Task: estimate the r²SCAN result for K3Cd2ZnF9 in P-3m1.
Answer: mean Bader basin volume (K) 20.0 Å³, mean Bader basin volume (Cd) 13.5 Å³, mean Bader basin volume (Zn) 8.3 Å³ and mean Bader basin volume (F) 15.3 Å³

Task: estimate the r²SCAN+rVV10 result for Rb3LiPu2Se6 in C2/m.
Answer: magnetic moment 0.67 μB/atom

Task: estimate the r²SCAN result for Ti4CN3 in P2/c (remark: metallic, and in good metals electrons carry most of the heat).
Answer: electronic thermal conductivity by Wiedemann Franz at 300 K (PBEsol) 42 W/(m K), bulk over shear modulus 1.39, longitudinal sound speed 10.3 km/s, transverse sound speed 6.25 km/s, mean sound speed 6.91 km/s, Debye temperature 966 K and minimum lattice thermal conductivity 2.8 W/(m K)

Task: estimate the HSE06 result for C4H7ClN2Na2O4S in Imma.
Answer: calculated band gap 3.85 eV

Q: What does HSE06 give for Ca7H12I2 in P-6?
A: The calculated band gap is 4.19 eV.

Q: What does r²SCAN give for ScZrAg2 in P4mm?
A: The field gradient Vzz (Sc) is 2.12 ×10²¹ V/m², the field gradient's asymmetry (Sc) is 0.00, the quadrupole coupling size (Sc) is 11.3 MHz, the highest NQR line (Sc) is 2.42 MHz, the field gradient Vzz (Zr) is 4.65 ×10²¹ V/m² and the field gradient's asymmetry (Zr) is 0.00.

Q: What does r²SCAN give for NiAuSi2 in P-3m1?
A: The width of hyperbolic range is 0.42 eV and the mean interband ε2 from 800 to 2500 nm is 28.

Task: estimate the r²SCAN result for LiAcP4O12 in C2/c.
Answer: field gradient Vzz (Li) -0.051 ×10²¹ V/m², field gradient's asymmetry (Li) 0.68, quadrupole coupling size (Li) 0.050 MHz, highest NQR line (Li) 0.027 MHz, field gradient Vzz (Ac) -15.6 ×10²¹ V/m² and field gradient's asymmetry (Ac) 0.10